Simulation summary

PtWS4 (R-3m), in the unit cell of PtWSe4 by LDA → calculated band gap 0.0 eV
Ag2HfSO6 (Fm-3m) by r2SCANh → calculated band gap 3.6 eV
FeSbO4 (I41md), +2.4% equibiaxial strain in (001) by HSE03 → calculated band gap 2.6 eV
LaPdPb (P-6m2), in the unit cell of LaPdGa by HSE06 → calculated band gap 0.0 eV
Pd6CuAuIn2 (P-1), -0.8% equibiaxial strain in (001) by HSE06 → calculated band gap 0.0 eV
CsLiHg4Bi2 (P3m1) by revTPSS → calculated band gap 0.0 eV
ZrSnS2Se2 (P3m1) by PBEsol → calculated band gap 0.5 eV
RbZn4P3 (R-3m) by HSE06 → calculated band gap 1.2 eV